DFT results

## ZrTa2CoB6 (Amm2)
DFT (r2SCAN) results
modulus of rigidity: 190 GPa
elastic modulus (E): 462 GPa

## Rb2Se3 (Cmc21), gap: G0W0, wavelength: 480, thickness: 500
r²SCAN+rVV10 with independent particles and G0W0's gap, at long wavelengths results
index of refraction n(λ → ∞) at the independent-particle level: 2.18
IPA birefringence Δn(0) in the static limit: 0.566

## MgFeInS4 (P3m1)
DFT (r2SCAN) results
magnetization allowing for noncollinear spins: 0.00 T
resultant moment per magnetic site with spin orientations relaxed: 0.00 μ_B

## Lu3Y12Ni2 (I4/mmm)
DFT (r2SCAN) results
heat of formation: 0.0 eV atom⁻¹